Calculated properties

At the GGA-PBEsol level, Co$_3$Cu in I4/mmm (biaxially strained by -1.6% in the (110) plane) shows a lattice constant a of 3.503 Å, a lattice constant c of 6.879 Å, a density of 9.463 g/cm³, a mean distance to the nearest neighbour of 2.439 Å, a shortest distance from Co to its first shell of neighbours of 2.439 Å and a longest distance from Co to its first shell of neighbours of 2.514 Å. At the r2SCAN+D3(BJ) level, SnBiBr in P3m1 shows a lattice constant a of 4.473 Å, a lattice constant c of 5.870 Å, a density of 6.654 g/cm³, a mean distance to the nearest neighbour of 3.042 Å, a shortest distance from Sn to its first shell of neighbours of 2.902 Å and a longest distance from Sn to its first shell of neighbours of 2.902 Å.